crystal; symmetry; system; theory; r_min(Si–Te), charge state q = +4 [angstrom]; displacement of Si from the lattice site in charge state +4 [angstrom]; r_min(Si–Cd), charge state q = +2 [angstrom]; displacement of Si from the lattice site in charge state +2 [angstrom]
Mg3CdTe4; P-43m; Si on Te's site, an ordered alloy; r²SCAN+rVV10; 2.69; 2.39; 2.47; 2.33